CoPd2 (space group Immm), +2.25% biaxial strain in the (001) plane / PBEsol / longest distance from Co to its first shell of neighbours 2.740 Å / strain normal to the (001) plane -1.884 %
monoclinic Ag₂CoLa₄ (space group C2/m, #12), at 2 GPa / PBEsol / longest distance from Co to its first shell of neighbours 2.529 Å / change in volume -5.357 %
CoGe2 (space group Cmce) / r2SCAN / longest distance from Co to its first shell of neighbours 2.525 Å
orthorhombic Co₅Ta₃ (space group Cmmm, #65), uniaxial strain ∥ [010]: -3.6% / r2SCAN / longest distance from Co to its first shell of neighbours 2.729 Å / mean transverse strain 1.298 %
orthorhombic Co₇Ni₂ (space group Immm, #71), (100) in-plane biaxial strain of -1% / PBEsol / longest distance from Co to its first shell of neighbours 2.462 Å / strain normal to the (100) plane 0.681 %
orthorhombic Co₂MoTi₃Si₃ (space group Amm2, #38), (001) in-plane biaxial strain of +2% / r2SCAN / longest distance from Co to its first shell of neighbours 2.394 Å / strain normal to the (001) plane -1.377 %
MoCoNi2Si5 (space group Imm2), +1% biaxial strain in the (100) plane / r2SCAN / longest distance from Co to its first shell of neighbours 2.406 Å / strain normal to the (100) plane -0.727 %
monoclinic CoFe₄Mn₃ (space group P2/m, #10), at 5 GPa / PBEsol / longest distance from Co to its first shell of neighbours 2.415 Å / change in volume -2.080 %